Computed values

a Si dangling bond (backed by three O) with added O near the interface of SiO2 on Si(110), 4.3 Å into the amorphous SiO2 from interface 2 by HSE06 hybrid DFT (remark: one site in one model; a lower structure may be missing; this method missed its lab check) -> transition level above valence band of Si (0/-1) 0.01 eV
interstitial O near the interfaces of the HfO2/SiO2 stack on Si(110), in amorphous SiO2, 0.7 Å from interface 1 (SiO2 on the top Si(110) surface), bonded to 2 Si for q = 0 and 2 Si for q = -2 by HISS (remark: one site in one model; a metastable level in HSE06; its rebonding leaves an atom further out short of a bond; its depth differs with its charge; the same calculation in HSE06 missed its lab check) -> transition level above valence band of Si (-1/-2) 1.38 eV